| compound | system | method | remark | thermochemical threshold energy at 0 K [eV] |
|---|---|---|---|---|
| gas-phase dissociative electron attachment e⁻ + VO(OEt)3 → V(OEt)3⁻ + O | - | PBE0-D3(BJ)//ωB97X-D3(BJ) | not checked against measurements | 5.11 |
| gas-phase dissociative ionization e⁻ + Ni(allyl)(hfac) → Ni(allyl) + hfac⁺ (rearranged) + 2 e⁻ | hfac: hexafluoroacetylacetonato | ωB97M-V//ωB97X-D3(BJ) | not checked against measurements | 14.81 |
| reaction Cr(CO)₅(OH₂)(g) + e⁻ → Cr(CO)₅(g) + H₂O⁺(g) + 2e⁻ | - | r2SCAN-D4//ωB97X-D3(BJ) | not checked against measurements | 13.18 |
| gas-phase dissociative ionization e⁻ + ZrCl3(dmae) → ZrCl3⁺ + dmae + 2 e⁻ | dmae: 2-dimethylaminoethoxo | r2SCAN-D4//ωB97X-D3(BJ) | not checked against measurements | 12.98 |
| gas-phase dissociative ionization e⁻ + BMe2Ph → BMe2 + Ph⁺ + 2 e⁻ | - | B2GP-PLYP-D3(BJ)//ωB97X-D3(BJ) | not checked against measurements | 13.14 |
| dissociative electron capture by gaseous Fe(CO)₃(PF₃) to form the Fe(CO)₃⁻ anion and neutral PF₃ | - | ωB97M-V//ωB97X-D3(BJ) | not checked against measurements; a ground state's spin is unsure | -0.06 |
| gas-phase dissociative ionization e⁻ + Ti(OMe)4(AsH3) → Ti(OMe)4⁺ + AsH3 + 2 e⁻ | - | PBE0-D3(BJ)//ωB97X-D3(BJ) | not checked against measurements | 8.80 |
| gas-phase DEA to Y(iPr)Cl₂ giving YCl₂⁻ + the isopropyl radical | - | r2SCAN-D4//ωB97X-D3(BJ) | not checked against measurements | 1.25 |
| gas-phase dipolar dissociation e⁻ + WOCl₄·THF → WCl₄·THF⁺ + O⁻ + e⁻ | thf: tetrahydrofuran | r2SCAN-D4//ωB97X-D3(BJ) | not checked against measurements | 11.78 |
| gas-phase dissociative electron attachment e⁻ + NbF5(PMe3) → NbF4(PMe3) + F⁻ | - | B2GP-PLYP-D3(BJ)//ωB97X-D3(BJ) | not checked against measurements | 2.07 |
| the gas-phase dissociative ionization e⁻ + SiCl3(hmds) → SiCl3⁺ + hmds + 2 e⁻ | hmds: bis(trimethylsilyl)amido | r2SCAN-D4//ωB97X-D3(BJ) | not checked against measurements | 12.39 |
| gas-phase dissociative electron attachment e⁻ + GeH3(NHtBu) → GeH3⁻ + NHtBu | - | CCSD(T)//ωB97X-D3(BJ) | not checked against measurements | 1.75 |
| gas-phase dissociative electron attachment e⁻ + Co(NH2)(cod) → Co(cod)⁻ + NH2 | cod: 1,5-cyclooctadiene | r2SCAN-D4//ωB97X-D3(BJ) | not checked against measurements; a ground state's spin is unsure | 2.87 |
| gas-phase ion-pair formation e⁻ + SnH(NMe2)2 → SnH(NMe2)⁻ + NMe2⁺ (rearranged) + e⁻ | - | r2SCAN-D4//ωB97X-D3(BJ) | not checked against measurements | 6.28 |
| gas-phase dissociative ionization e⁻ + LaH(NEtMe)2 → La(NEtMe)2 + H⁺ + 2 e⁻ | - | r2SCAN-D4//ωB97X-D3(BJ) | not checked against measurements | 16.46 |
| gas-phase dissociative ionization e⁻ + ScEt2(NH2) → ScEt(NH2)⁺ (rearranged) + C2H5 + 2 e⁻ | - | CCSD(T)//ωB97X-D3(BJ) | not checked against measurements | 8.52 |
| gas-phase dissociative electron attachment e⁻ + LaH(iPr)2 → La(iPr)2 + H⁻ | - | CCSD(T)//ωB97X-D3(BJ) | not checked against measurements | 2.21 |
| gas-phase ion-pair formation e⁻ + BH(iPr)2 → B(iPr)2⁺ + H⁻ + e⁻ | - | PBE0-D3(BJ)//ωB97X-D3(BJ) | not checked against measurements | 9.36 |
| gas-phase dissociative ionization e⁻ + Si(OMe)3(dmp) → Si(OMe)2(dmp)⁺ + OCH3 + 2 e⁻ | dmp: 3-dimethylaminopropyl | PBE0-D3(BJ)//ωB97X-D3(BJ) | not checked against measurements | 8.48 |
| gas-phase dissociative electron attachment e⁻ + Sc(OH)(OiPr)2 → Sc(OH)(OiPr)⁻ + OiPr | - | PBE0-D3(BJ)//ωB97X-D3(BJ) | not checked against measurements | 4.21 |
| the gas-phase dissociative electron attachment e⁻ + Mo(PMe3)2 → Mo(PMe3)⁻ (as loosely held pieces) + PMe3 | - | PBE0-D3(BJ)//ωB97X-D3(BJ) | not checked against measurements | 0.77 |
| the gas-phase dissociative ionization e⁻ + B(NCO)3 → B(NCO)2 + NCO⁺ + 2 e⁻ | - | CCSD(T)//ωB97X-D3(BJ) | not checked against measurements | 17.35 |
| gas-phase ion-pair formation e⁻ + InCl2(NEtMe) → InCl(NEtMe)⁺ (rearranged) + Cl⁻ + e⁻ | - | CCSD(T)//ωB97X-D3(BJ) | not checked against measurements | 7.17 |
| the gas-phase dissociative ionization e⁻ + PH(NEt2)2 → PH(NEt2)⁺ + NEt2 + 2 e⁻ | - | r2SCAN-D4//ωB97X-D3(BJ) | not checked against measurements | 9.02 |